Calculated properties

With GGA-PBEsol, we obtain for the band of the torsion of OH bonded to Si (one mode per cell) at the reacting site before the step Hf-O-H* + SiCl4 → Hf-O-SiCl3* + HCl (earlier: HfCl4 binds at O-H and loses Cl as HCl, then H2O replaces the grafted group's Cl with OH, releasing HCl (three times)) on α-cristobalite SiO2(101) with 4.9 single silanols per nm² (1.6 nm² cell) (remark: not checked against measurements; rough, from few k-points) an infrared intensity (per cell, summed over both in-plane directions) of 77 km/mol. With rev-vdW-DF2, we obtain for CH3C(CH)NC* → CH3CCH* + CN* on Ni/Si-terminated NiSi(111) (remark: not checked against measurements; the surface itself rearranges) a reaction energy (each species adsorbed separately) of -0.53 eV. Calculations on hydrogen interstitial (H_i) in amorphous Sn-Zn oxide with Sn:Zn = 1:1 (155-atom supercell, sample 3, E_F at the CBM, referenced to ½H2) with HSE (remark: a learned potential made the glass; not checked against measurements; includes a lasting rearrangement of the glass) yield a formation energy at the most stable site (charge -1, as a hydroxyl beside two trapped electrons) of -0.50 eV. With harmonic transition-state theory on RPBE//rev-vdW-DF2, we obtain for the reaction CH3CH2OH* → CH3CH2O* + H* on Mo(110) precovered with 8.9 Cl per nm² (1.12 nm² cell) (remark: the layer rearranges into a higher form than its reference, and a lower one may exist) a log10 of the backward rate constant in s⁻¹ (300 °C, per site at unit coverages) of 5.3. With ωB97X-D3(BJ), we obtain for the addition channel of the gas-phase OsO4 + BCl3 reaction leading to OsO3(BCl2O)Cl a Hirshfeld charge on the Os in the first reactant of 0.97 e, a B-Cl distance (reacting bond in the second reactant) of 1.74 Å, a B-Cl Mayer bond order (reacting bond in the second reactant) of 1.33 and a Hirshfeld charge on the B in the second reactant of 0.16 e. Calculations on gaseous YPhCl2 (name: dichloro(phenyl)yttrium) with ωB97M-V//ωB97X-D3(BJ) yield a Y 5s share of the extra electron's orbital in the rearranged anion of 42 %, a Y 4d share of the extra electron's orbital in the rearranged anion of 33 %, a share of the extra electron's orbital in the rearranged anion that lies outside the free atoms' occupied shells of 22 % and a root-mean-square radius of the extra electron's orbital in the rearranged anion of 2.2 Å. Calculations on a Zn atom (bonded to 4 O; 2.89 Å from the defect) at interstitial H (charge -1; as H on metal; nearest metals Zn at 1.7 Å, In at 1.9 Å, Zn at 2.2 Å, In at 2.5 Å and Zn at 2.9 Å) in amorphous InZnO_x (In/Zn = 1/3) with LAK on r2SCAN geometries (remark: such values missed their lab check; a learned potential made the glass; usually not the lowest form at this charge; the sign means little, as η is near 1) yield a quadrupole coupling C_Q of ⁶⁷Zn of -15.8 MHz. Calculations on SiHCl3* → SiHCl2* + Cl* on the Si-terminated Mo3Si(110) surface with 3.0 CO/nm² preadsorbed (periodic surface cell of 1.35 square nanometres) with rev-vdW-DF2 (remark: not checked against measurements) yield a reaction energy (each species adsorbed separately) of -0.93 eV. Calculations on the second intermediate in the aqueous cleavage of the Si-P bond of Si(OH)3-PH2 (a cluster model of phosphorus-doped silicon) by F⁻ (3 further explicit waters, etchant at 1 mol/L, associative path; at this point: with the bond broken and a new group on the center) with ωB97M-V/SMD//B3LYP-D4 yield an intrinsic atomic orbital charge on the central Si of 1.98 e, an intrinsic atomic orbital charge on the leaving P of -0.64 e and a Si-F Wiberg bond order (new bond) of 0.60. Calculations on the metal atom (of those within 4 Å) whose 1s level changes most at an O vacancy (charge +2) in amorphous In-Ga-Zn-O (In:Ga:Zn = 2:1:3) with HSE06 ΔSCF on r2SCAN geometries (remark: not checked against measurements; a learned potential made the glass; without the cell's charged background, about 0.2 eV higher per unit of positive charge; some sites include a lasting rearrangement of the glass) yield a core-level In 3d binding-energy shift (relative to its element's mean in the defect-free film, mean over 13 sites where that is In) of 0.41 eV, a core-level In 3d binding-energy shift (relative to its element's mean in the defect-free film, lowest of 13 sites where that is In) of -0.06 eV, a core-level In 3d binding-energy shift (relative to its element's mean in the defect-free film, highest of 13 sites where that is In) of 1.46 eV, a core-level In 3d binding-energy shift (relative to its element's mean in the defect-free film, mean over the 3 sites where it's bonded to 4 O) of 0.38 eV, a core-level In 3d binding-energy shift (relative to its element's mean in the defect-free film, mean over the 8 sites where it's bonded to 5 O) of 0.26 eV and a core-level Zn 2p binding-energy shift (relative to its element's mean in the defect-free film, mean over 17 sites where that is Zn) of 0.43 eV. Calculations on Ti randomly substituted for W in WC (tungsten monocarbide) in P-6m2 (c = 11.8/100 per lattice site, or 24% relative to W sites only) with GGA-PBEsol yield a density of 13.2 g/cm³ and a volume change from the perfect crystal with as many sites (uncertain by 0.5 points or more) of 0.3 %. With DD-PBE0 on HSE06 geometries, we obtain for a H–Mg defect pair (H(i)–Mg(B)) in hexagonal boron nitride (at the measured lattice, charge -1, spin 1/2, about Cs symmetry, nucleus: N with 2 B at 1.39 to 1.40 Å and 1 Mg at 1.95 Å, 3.97 Å from the atom with the most spin, mean of 2 alike) (remark: this charge is never the stable one) an isotropic ¹⁴N hyperfine coupling a of 0.88 MHz, an axial ¹⁴N hyperfine coupling b (A∥ = a + 2b) of 0.19 MHz, a quadrupole coupling eQVzz/h of ¹⁴N of -2.83 MHz and a net spin on the atom (in its Voronoi cell) of 0.002 electrons. With binary-encounter-Bethe (BEB) theory on G0W0 levels//ωB97X-D3(BJ), we obtain for gaseous Cu(vtms) (name: (vinyltrimethylsilane)copper) (remark: not checked against measurements) a total electron-impact ionization cross section at 8 eV of 0.790 Å², a total electron-impact ionization cross section at 10 eV of 1.57 Å², a total electron-impact ionization cross section at 12 eV of 2.61 Å², a total electron-impact ionization cross section at 15 eV of 4.97 Å², a total electron-impact ionization cross section at 20 eV of 9.99 Å² and a total electron-impact ionization cross section at 30 eV of 16.9 Å². With r²SCAN, we obtain for a vacancy–La defect pair (Va(O)–La(Hf)) in HfSiO4 (hafnium(IV) silicate) in I41/amd (charge state -1) (remark: the vacancy's electrons may be shared out unevenly) a Bader charge of O (mean over 4 atoms 3.3 Å from the defect's centre) of -1.49 e and a Bader charge of O (mean over 3 atoms 3.4 Å from the defect's centre) of -1.48 e. With r²SCAN, we obtain for a Mg dopant on an Al site in Ti2AlN in P63/mmc a magnetic moment of Mg of 0 μB, a relaxation volume of 4.9 Å³, a shortest Mg-Ti distance of 2.86 Å and a shortest Mg-Al distance of 2.98 Å. With harmonic transition-state theory on RPBE//rev-vdW-DF2, we obtain for the breakup of surface-bound HCOOH into adsorbed HCO and OH fragments on the (0001) face of ruthenium already carrying 5.9 CH3 per square nanometer (periodic surface cell of 1.02 square nanometres) a log10 of the forward rate constant in s⁻¹ (200 °C) of 6.1, a log10 of the forward rate constant in s⁻¹ (300 °C) of 7.2 and a log10 of the forward rate constant in s⁻¹ (400 °C) of 8.0. With HSE, we obtain for a Zn–Al defect pair (Zn(Ga)–Al(Ga)) in wurtzite gallium mononitride in P63mc (μ_tot(q = 0) = 1 μB, μ_tot(q = -1) = 0 μB) (remark: from an extrapolated curve; such values missed their lab check) a relaxation energy (charge 0, from the geometry of charge -1) of 0.38 eV and a Huang Rhys factor (charge 0, from the geometry of charge -1) of 11. With r²SCAN, we obtain for an O–C defect pair (O(i)–C(i)) in 4H-carborundum (4H polytype, charge -1, Cs symmetry, local vibrational mode: the 3rd highest of 5 found about its light atoms, shared by the defect's C and O) (remark: may lie within the host's longitudinal optical band) a harmonic wavenumber of 1012 cm-1, a harmonic wavenumber (¹³C in place of ¹²C at the defect's C) of 999 cm-1 and a harmonic wavenumber (¹⁸O in place of ¹⁶O at the defect's O) of 992 cm-1. Calculations on the gas-phase dissociation Nb(NMe2)4⁺ → Nb(NMe2)3 + NMe2⁺ (rearranged) with ωB97M-V//ωB97X-D3(BJ) (remark: not checked against measurements) yield a dissociation energy at 0 K of 4.35 eV. Calculations on gaseous PdCp2 (name: bis(cyclopentadienyl)palladium) with B2GP-PLYP-D3(BJ)//ωB97X-D3(BJ) (remark: not checked against measurements; lacks the spin-orbit correction) yield an anion vertical detachment energy (the anion is rearranged) of 2.04 eV. Calculations on MoI4/SiH2I2 thermal ALD of MoSi2 (MoI4 dosed first) on Si-terminated t-MoSi2(112) (t = tetragonal) (doses: 10 Pa for 2 s then 100 Pa for 10 s, with 5 s purges) with a mean-field microkinetic model on optB88-vdW//rev-vdW-DF2 (worse than guessing on published processes) (remark: this model missed its lab check; growth from the precursor alone may be false; some by-products' volatility is assumed; saturation is unsure, as dense layers rebuild the surface; no growth of MoSi2, with solid MoI2 favoured; that may be false, as this functional puts deposition too far uphill) yield a net Mo growth per cycle (100 °C) of 0.10 atoms/nm². With harmonic transition-state theory on r2SCAN+rVV10//rev-vdW-DF2, we obtain for ring opening of adsorbed cyclo[CCHCHCHCH] to adsorbed CHCHCHCHC on the mixed Al/Ru-terminated RuAl(110) surface (remark: the same calculation in rev-vdW-DF2 missed its lab check on barriers; the slab's lower magnetic state isn't used) a log10 of the forward rate constant in s⁻¹ (200 °C) of 8.4, a log10 of the forward rate constant in s⁻¹ (300 °C) of 9.2, a log10 of the forward rate constant in s⁻¹ (400 °C) of 9.8 and a log10 of the backward rate constant in s⁻¹ (300 °C) of 5.1. Calculations on a surface Ni atom (bonded to 9 Ni, and to C of the adsorbate; 0.1 Å above the adsorbate-free surface's top heavy atom; one of 6 alike) beside reacted Mo(CO)6 (split into C5MoO5 (on Ni) and CO (on Ni)) on pristine nickel (111) substrate (coverage = 1.20/nm2) with PBEsol ΔSCF on r2SCAN+rVV10 geometries (remark: its lab check passed, but had no case like this; its calibration, in a metal, may not carry over; other products may be lower; about the mean of a spin-split line) yield a core-level Ni 2p3/2 binding energy (from the Fermi level, calibrated to one measured line) of 852.17 eV. With LAK with a full core hole on r2SCAN geometries, we obtain for an O atom (of a hydroxyl; neighbours Zn at 1.93 Å (which has 4 O), Zn at 1.97 Å (4 O); H at 0.982 Å; 0.98 Å from the defect) at interstitial H (charge +1; as a hydroxyl; nearest metals Zn at 2.4 Å, Zn at 2.6 Å, Zn at 2.6 Å, Zn at 2.8 Å and Zn at 2.9 Å) in amorphous InZnO_x (In/Zn = 1/5) (remark: such values missed their lab check; a learned potential made the glass; includes a lasting rearrangement of the glass) a shift of the onset of the O K-edge absorption (relative to the same atom without the defect) of 1.57 eV and a shift of the centroid of the O K-edge absorption (relative to the same atom without the defect) of 1.01 eV. With ωB97M-V//ωB97X-D3(BJ), we obtain for the gas-phase dissociative electron attachment e⁻ + NbHEt4 → NbEt4⁻ (rearranged) + H (remark: not checked against measurements) a thermochemical threshold energy at 0 K of 1.58 eV. With optB88-vdW//rev-vdW-DF2, we obtain for the reaction Al(dmap)(CH3)* → Al(dmap)* + CH3* on Al/Cu-terminated η2-CuAl(001) (axes b < c < a) (dmap: 1-dimethylamino-2-propoxide) (remark: the same calculation in rev-vdW-DF2 missed its lab check; the barrier may be too low, as DFT didn't follow the whole path) an activation barrier from the adsorbed reactant of 0.91 eV. With RPBE//r2SCAN+rVV10, we obtain for the reaction Si-H* + Al2Me6 → Si-Al2Me5* + CH4 (ligand exchange on a hydrogen-ended surface) on H-terminated Si(100)-(2×1) with one H per dimer atom (computational cell spanning 1.18 nm^2) (remark: not checked against measurements) an adsorption energy before reaction (negative if bound) of 0.39 eV, a reaction energy (from the separated reactants to the separated products) of -0.14 eV, a reaction energy (from the separated reactants to the adsorbed products, before desorption) of 0.04 eV and a desorption energy of the gaseous product of -0.17 eV. With ωB97X-D3(BJ), we obtain for the product complex of the gas-phase abstraction Co(acac)2 + NH2 → Co(CH3C(O)CHC(CH2)O)(acac) + NH3 (quintet; acac: acetylacetonate) a C-H distance (bond that the reaction breaks) of 5.98 Å, a C-H Mayer bond order (bond that the reaction breaks) of 0.00, a N-H distance (bond that the reaction forms) of 1.01 Å and a N-H Mayer bond order (bond that the reaction forms) of 0.98. Calculations on a 4-atom Bi cluster on β-Si3N4(10-10) with 4.5 NH2 and 4.5 NH per nm² (lowest form found, unreacted with the surface) with GGA-PBEsol (remark: the same calculation in r2SCAN+rVV10 missed its lab check) yield a binding energy per atom against isolated adatoms (positive if bound) of 2.33 eV, an energy to detach one atom as an isolated adatom of 3.37 eV, a binding energy per atom against free atoms (positive if bound) of 2.48 eV and an energy to split into adsorbed clusters of 2 and 2 atoms of 2.68 eV. With r2SCAN+rVV10, we obtain for the band of the antisymmetric Mo-O stretch of O bonded to Hf and Mo (2 modes per cell) at the reacting site before the step O-H* + O-MoO2Cl* → (O)2MoO2* + HCl (earlier: MoO2Cl2 binds at O-H and loses Cl as HCl) on hydroxylated (-111) face of monoclinic-phase HfO2 with singly coordinated OH at 2.3 nm⁻² and bridging OH at 2.3 nm⁻² (slab model with a cell area of 1.3 nm²) (remark: such values missed their lab check in r2SCAN+rVV10; other bonds also changed, which the equation doesn't show) a harmonic wavenumber of the band's lowest mode of 811 cm-1, a harmonic wavenumber of the band's highest mode of 832 cm-1 and a harmonic wavenumber (as seen by a field normal to the surface) of 832 cm-1. With DD-r2SCAN, we obtain for a Sn–Cu defect pair (Sn(Zn)–Cu(Zn)) in wurtzite zinc monoxide (lowest formation energy configuration for each q) (remark: not checked against measurements) a relaxation volume (charge +1, Fermi level at the valence band top) of 10.9 Å³, a relaxation volume (charge +1, Fermi level at the conduction band bottom) of 13.4 Å³, a slope of the formation energy with tensile biaxial strain in the (001) plane (charge +1, Fermi level at the valence band top) of -227 meV/%, a slope of the formation energy with tensile strain under uniaxial stress along [100] (charge +1, Fermi level at the valence band top, minimum over orientations) of -77 meV/% and a slope of the formation energy with tensile strain under uniaxial stress along [100] (charge +1, Fermi level at the valence band top, maximum over orientations) of -55 meV/%. Calculations on a surface Pt atom (bonded to 9 Pt, and to Si of the adsorbate; 0.1 Å above the adsorbate-free surface's top heavy atom) beside reacted SiH4 (split into SiH (on Pt) and 3 × H (on Pt)) on pristine platinum (111) substrate (coverage = 0.94/nm2) with RPBE ΔSCF on r2SCAN+rVV10 geometries (remark: its lab check passed, but had no case like this; other products may be lower) yield a core-level Pt 4f7/2 binding energy (from the Fermi level, calibrated to one measured line) of 71.42 eV and a core-level Pt 4f7/2 binding-energy shift (relative to the substrate's own line) of 0.36 eV.